1. zincblende aluminium arsenide (F-43m, no. 216), Sn_i center, most stable configuration on the diffusion path: r²SCAN (remark: a rival form or path lies close; not checked against measurements) relaxation volume (charge +2, Fermi level at the valence band top) 26.6 Å³, relaxation volume (charge +2, Fermi level at the conduction band bottom) 20.3 Å³
2. niobium diboride (P6/mmm, no. 191), bound O–vacancy pair, with the vacancy on the B site,, O coordinated by 1 B: r²SCAN (remark: the real crystal is probably full of vacancies, unlike this ideal one; rough, from a coarse k-mesh) relaxation volume 6.0 Å³
3. zinc-blende GaSb (F-43m), Ga on Sb's site next to Ga on Sb's site, in its lowest form at each charge: DD-r2SCAN (remark: the pair may not be bound; not checked against measurements) relaxation volume (charge -3, Fermi level at the valence band top) -15.7 Å³, relaxation volume (charge -3, Fermi level at the conduction band bottom) -85.5 Å³, slope of the formation energy with tensile biaxial strain in the (001) plane (charge -3, Fermi level at the valence band top, minimum over orientations) 45 meV/%, slope of the formation energy with tensile biaxial strain in the (001) plane (charge -3, Fermi level at the valence band top, maximum over orientations) 95 meV/%, slope of the formation energy with tensile strain under uniaxial stress along [110] (charge -3, Fermi level at the valence band top, minimum over orientations) 13 meV/%, slope of the formation energy with tensile strain under uniaxial stress along [110] (charge -3, Fermi level at the valence band top, maximum over orientations) 80 meV/%
4. zircon-type hafnium(IV) silicate, Y_Hf-V_O, most stable configuration of each charge state: DD-r2SCAN (remark: the pair may not be bound; not checked against measurements) relaxation volume (charge -2, Fermi level at the valence band top) 7.1 Å³, relaxation volume (charge -2, Fermi level at the conduction band bottom) -0.7 Å³
5. wurtzite GaN (P63mc), Fe on Ga's site next to a vacancy of Ga, in its lowest form at each charge: r²SCAN (remark: the spin is unsure; not checked against measurements) relaxation volume (charge -1, Fermi level at the valence band top) 1.9 Å³, relaxation volume (charge -1, Fermi level at the conduction band bottom) -3.8 Å³, slope of the formation energy with tensile biaxial strain in the (001) plane (charge -1, Fermi level at the valence band top) -1 meV/%, slope of the formation energy with tensile strain under uniaxial stress along [100] (charge -1, Fermi level at the valence band top, minimum over orientations) -8 meV/%, slope of the formation energy with tensile strain under uniaxial stress along [100] (charge -1, Fermi level at the valence band top, maximum over orientations) 6 meV/%
6. monoclinic hafnium(IV) oxide, Al_Hf-W_Hf, most stable configuration of each charge state: r²SCAN (remark: not checked against measurements) relaxation volume (charge +1, Fermi level at the valence band top) -9.2 Å³, relaxation volume (charge +1, Fermi level at the conduction band bottom) -8.3 Å³, slope of the formation energy with tensile biaxial strain in the (001) plane (charge +1, Fermi level at the valence band top) 294 meV/%, slope of the formation energy with tensile strain under uniaxial stress along [100] (charge +1, Fermi level at the valence band top) 98 meV/%
7. rutile germanium(IV) oxide, K_i center, most stable configuration on the diffusion path: r²SCAN (remark: not checked against measurements) relaxation volume (charge +1, Fermi level at the valence band top) 26.4 Å³, relaxation volume (charge +1, Fermi level at the conduction band bottom) 34.7 Å³
8. Al3Ta (I4/mmm), interstitial N next to a vacancy of Al, vacancy on the 4d Al site, D022 structure: r²SCAN relaxation volume (256-site supercell) 3.7 Å³, distance from the defect atom to the nearest Al atom 1.92 Å, distance from the N defect atom to the center of the vacant site 2.24 Å, Bader charge of the N defect atom -2.38 e
9. beta-Si3N4 (P63/m), Si on N's site next to Si on N's site, in its lowest form at each charge: HSE (remark: the pair may not be bound; not checked against measurements) relaxation volume (charge +2, Fermi level at the valence band top) 32.3 Å³, relaxation volume (charge +2, Fermi level at the conduction band bottom) 36.8 Å³, slope of the formation energy with tensile biaxial strain in the (001) plane (charge +2, Fermi level at the valence band top) -1339 meV/%, slope of the formation energy with tensile strain under uniaxial stress along [100] (charge +2, Fermi level at the valence band top) -386 meV/%
10. beta-Ga2O3 (C2/m), Li on Ga's site next to Zn on Ga's site, in its lowest form at each charge: DD-r2SCAN (remark: not checked against measurements) relaxation volume (charge -1, Fermi level at the valence band top) 6.9 Å³, relaxation volume (charge -1, Fermi level at the conduction band bottom) -0.2 Å³, slope of the formation energy with tensile biaxial strain in the (001) plane (charge -1, Fermi level at the valence band top) -207 meV/%, slope of the formation energy with tensile strain under uniaxial stress along [100] (charge -1, Fermi level at the valence band top) -126 meV/%
11. niobium disilicide (P6222, no. 180), P_i center, ground-state configuration, P adjacent to 4 Si and 4 Nb: r²SCAN (remark: rough, from a coarse k-mesh) relaxation volume 15.5 Å³
12. rhombohedral lanthanum aluminium oxide, Br_i center, most stable configuration on the diffusion path: HSE (remark: rough, as the host's stress is far from linear; a rival form or path lies close; depends on the cell's size; not checked against measurements) relaxation volume (charge +1, Fermi level at the valence band top) 33.5 Å³, relaxation volume (charge +1, Fermi level at the conduction band bottom) 32.0 Å³
13. ordered Hf0.5Zr0.5O2 (Pc, no. 7), La_Zr-Sr_Hf, ordered phase of the alloy, minimum-energy defect configuration at each q: DD-r2SCAN (remark: not checked against measurements) relaxation volume (charge 0) 28.1 Å³
14. zincblende gallium monoarsenide (F-43m, no. 216), Ir_i center, most stable configuration of each charge state: DD-r2SCAN (remark: the spin is unsure) relaxation volume (charge +1, Fermi level at the valence band top) 19.8 Å³, relaxation volume (charge +1, Fermi level at the conduction band bottom) 37.9 Å³, slope of the formation energy with tensile biaxial strain in the (001) plane (charge +1, Fermi level at the valence band top, minimum over orientations) -134 meV/%, slope of the formation energy with tensile biaxial strain in the (001) plane (charge +1, Fermi level at the valence band top, maximum over orientations) -50 meV/%, slope of the formation energy with tensile strain under uniaxial stress along [110] (charge +1, Fermi level at the valence band top, minimum over orientations) -94 meV/%, slope of the formation energy with tensile strain under uniaxial stress along [110] (charge +1, Fermi level at the valence band top, maximum over orientations) 4 meV/%
15. bixbyite diindium trioxide, Ga_In-Ga_In, most stable configuration of each charge state: DD-r2SCAN (remark: not checked against measurements) relaxation volume (charge +1, Fermi level at the valence band top) -13.4 Å³, relaxation volume (charge +1, Fermi level at the conduction band bottom) -7.7 Å³
16. B4 zinc monoxide, Li_Zn-S_O, most stable configuration of each charge state: DD-r2SCAN (remark: not checked against measurements) relaxation volume (charge -1, Fermi level at the valence band top) 7.6 Å³, relaxation volume (charge -1, Fermi level at the conduction band bottom) 5.1 Å³, slope of the formation energy with tensile biaxial strain in the (001) plane (charge -1, Fermi level at the valence band top) -66 meV/%, slope of the formation energy with tensile strain under uniaxial stress along [100] (charge -1, Fermi level at the valence band top, minimum over orientations) -21 meV/%, slope of the formation energy with tensile strain under uniaxial stress along [100] (charge -1, Fermi level at the valence band top, maximum over orientations) -12 meV/%
17. α-calcium difluoride, N_i center, most stable configuration on the diffusion path: r²SCAN (remark: not checked against measurements) relaxation volume (charge +1, Fermi level at the valence band top) 12.2 Å³, relaxation volume (charge +1, Fermi level at the conduction band bottom) 22.9 Å³
18. theta-aluminum(III) oxide, N_O-H_i, most stable configuration of each charge state: DD-r2SCAN (remark: the pair may not be bound; not checked against measurements) relaxation volume (charge +2, Fermi level at the valence band top) 6.7 Å³, relaxation volume (charge +2, Fermi level at the conduction band bottom) 21.1 Å³, slope of the formation energy with tensile biaxial strain in the (001) plane (charge +2, Fermi level at the valence band top) -319 meV/%, slope of the formation energy with tensile strain under uniaxial stress along [100] (charge +2, Fermi level at the valence band top) -170 meV/%
19. CuAu-I ordered In0.5Ga0.5As (P-4m2, no. 115), Sc_Ga center, ordered phase of the alloy, minimum-energy defect configuration at each q: DD-r2SCAN (remark: not checked against measurements) relaxation volume (charge 0) 11.6 Å³, slope of the formation energy with tensile biaxial strain in the (001) plane (charge 0) -76 meV/%, slope of the formation energy with tensile strain under uniaxial stress along [100] of the tetragonal cell (charge 0) -38 meV/%
20. monoclinic zirconium(IV) oxide (P21/c, no. 14), Cl_O-Y_Zr, most stable configuration of each charge state: HSE (remark: not checked against measurements) relaxation volume (charge -1, Fermi level at the valence band top) 11.4 Å³, relaxation volume (charge -1, Fermi level at the conduction band bottom) 12.0 Å³
21. A-type lanthanum sesquioxide, Hf_La-Zr_La, most stable configuration of each charge state: DD-r2SCAN (remark: not checked against measurements) relaxation volume (charge -1, Fermi level at the valence band top) -9.0 Å³, relaxation volume (charge -1, Fermi level at the conduction band bottom) -9.5 Å³
22. cubic zirconium(III) nitride, F_N-V_N, most stable configuration on the diffusion path: r²SCAN (remark: not checked against measurements) relaxation volume 4.0 Å³
23. zirconium boride (P6/mmm, no. 191), migration of the C interstitial, kick-out of B by C, highest saddle point for 3D diffusion, C coordinated by 2 B and 2 Zr: r²SCAN (remark: rough, from a coarse k-mesh) relaxation volume 10.4 Å³
24. rocksalt tantalum(IV) carbide (Fm-3m, no. 225), Li_Ta center: GGA-PBEsol (remark: not checked against measurements) relaxation volume -1.9 Å³, slope of the formation energy with tensile biaxial strain in the (001) plane 68 meV/%, slope of the formation energy with tensile strain under uniaxial stress along [100] 29 meV/%